Computed values

## orthorhombic Ni$_2$Si (#62), lithium diffusion via vacancies, on Ni's site, paired with a vacancy of Ni, axes b < a < c, rich limits set by the pure elements or spontaneous vacancies, ignoring other compounds
optB86b-vdW on r2SCAN geometries results
remark: the same calculation in r2SCAN missed its lab check; diffusion in real samples may be far faster
activation energy of diffusion with equilibrium vacancies (Ni-rich): 2.37 eV
activation energy of diffusion with equilibrium vacancies (Si-rich): 1.56 eV

## first TS, Si-Si hydrolysis of Si(SiH$_3$)(OH)$_2$-SiH$_3$ (Si cluster) by H₂O, aq., 4 further explicit waters, in pure water, direct path with no adduct; at this point: Si-O forms, Si-Si breaks and H transfer
ωB97M-V/SMD//B3LYP-D4 results
Si-Si Wiberg bond order (bond to the leaving group): 0.28
intrinsic atomic orbital charge on the central Si: 1.42 e
intrinsic atomic orbital charge on the leaving Si: -0.21 e
Si-O Wiberg bond order (forming bond): 0.63

## silicon (amorphous, hydrogenated, 10 at.% H, cell formula H$_{12}$Si$_{108}$), reaction Si-H + HCl → Si-Cl + H2 of one molecule with one Si-H bond, at one 1.5 Å bond picked for a low product, with the attacked Si bonded to 1 H and 3 Si, and the leaving H to 1 Si
rev-vdW-DF2 on r2SCAN+rVV10 geometries results
remark: barely checked against measurements; a learned potential made the glass; some cells of the glass have a lower form; probably about 0.2 eV too low, to judge by coupled cluster on molecules
transition-state energy (relative to the free gas and the empty glass): 0.87 eV

## orthorhombic ordered Mg$_{0.5}$Zn$_{0.5}$O (#26), Mo$_{\mathrm{Mg}}$ center, an ordered alloy
HSE06 results
remark: a further charge may be stable
highest stable charge: 4 e
lowest stable charge: 0.00 e

## gas-phase PCl$_2$(hmds) → PCl$_2$ + hmds, hmds: bis(trimethylsilyl)amido
r2SCAN-D4//ωB97X-D3(BJ) results
remark: not checked against measurements
bond dissociation energy at 0 K: 3.33 eV

## fluorine-doped silicate glass (SiOF) with 7 at% F (Si$_{36}$F$_8$O$_{68}$ supercell), reaction Si-O + HBr → Si-Br + H-O of one molecule with one Si-O bond, at one 1.62 Å bond picked for a low transition state, with the attacked Si bonded to 1 F and 3 O, and the leaving O to 2 Si at an angle of 122° to the bond
rev-vdW-DF2 on r2SCAN+rVV10 geometries results
remark: not checked against measurements; the glass is a bond-switching model
energy of the molecule beside the bond before it reacts (relative to the free gas and the empty glass): 0.12 eV

## clean Si(001)-2×1, calculated in a cell of four dimers, neutral S atom on Si's site, 1.18 nm² cell
HSE06-D3(BJ)//r2SCAN+rVV10 results
remark: r2SCAN+rVV10 missed its lab check; its electronic state is in doubt; the dopant has lost some of that site's bonds
segregation energy from the ninth atomic layer to the sixth atomic layer (negative if favourable): -0.34 eV

## GaP (F-43m) with Se on 3.12% of the P sites (7.7×10²⁰ cm⁻³), periodic array of neutral dopants, at the undoped r2SCAN lattice, no spin-orbit coupling
LAK on r2SCAN geometries results
remark: not checked against measurements
shift of the valence band edge on doping (aligned at the host's cores): -0.060 eV
spectral weight kept by the valence band edge: 99 %
share of the valence band edge on Se: 1.7 %
shift of the conduction band edge on doping (aligned at the host's cores): -0.062 eV
spectral weight kept by the conduction band edge: 89 %
share of the conduction band edge on Se: 3.3 %